Calculated properties

Calculations on polar orthorhombic (Pca21) HfO2 ((101) film at +1% biaxial strain, uniform polarization reversal with the polar and spacer layers swapping roles) with PBEsol (remark: not checked against measurements) yield a polarisation switching barrier of 76.8 meV per formula unit and a spontaneous polarisation along c, taken as half the switched charge of 52.1 μC cm⁻².
With HSE06 on r2SCAN+rVV10 geometries, we obtain for polar orthorhombic (Pca21) Hf0.5Zr0.5O2 with Ca on 3.12% of the cation sites and compensating vacancies on 1.56% of the O sites ((111) film at +2% biaxial strain, one quasi-random Zr16Hf15CaO63 cell, uniform polarization reversal with oxygen crossing the cation planes, through Pbcm) (remark: not checked against measurements) a polarisation switching barrier of 181.2 meV per formula unit.